crystal; space group; theory; remark; top zone-centre optical mode [1/cm]
WPtGe2; Fm-3m; DFT-PBE; without LO-TO splitting; 187